Calculations on Tm2Co3Ga9 intermetallic (#63) with r²SCAN yield a number of electrons in occupied 4p states per Ga atom of 2.2 and a normalized first moment of the occupied Ga 4p projected density of states about EF of -3.82 eV.
Calculations on CuScSnTe3 (copper scandium tin telluride) (#63) with r²SCAN+rVV10 yield a number of electrons in occupied 5p states per Sn atom of 1.8, a number of electrons in occupied 5s states per Te atom of 1.8, a tellurium 5s band centre (filled states only, valence band top at zero) of -11.53 eV, a number of electrons in occupied 5p states per Te atom of 4.6 and a tellurium 5p band centre (filled states only, valence band top at zero) of -3.00 eV.